Ba2SH2 in P-3m1, No. 164 by LDA -> bulk elastic modulus 40 GPa
TaCu2Al in P4/mmm, No. 123 by PET-OMAD-S (machine-learned potential) -> bulk elastic modulus 150 GPa